Calculations on orthorhombic Ga2 Nb1 Ti1 [Pmmm] with DFT (PBE) yield an average DOS within approximately ±0.2 eV of the Fermi level of 0.496 states/eV per atom and an average band velocity magnitude at EF of 4.720 10⁵ m/s.